Simulation summary

HSE06 predicts that a chlorine–gallium defect pair (Cl_O–Ga_Al) in α-Al2O3 (defect charge 0, electron spin 1/2, point symmetry ~C1) (remark: this charge is never the stable one) has a N↑ − N↓ summed over all Al atoms of 0.03 electrons, a N↑ − N↓ summed over all Cl atoms of 0.05 electrons, a N↑ − N↓ summed over all Ga atoms of 0.45 electrons and a N↑ − N↓ summed over all O atoms of 0.48 electrons.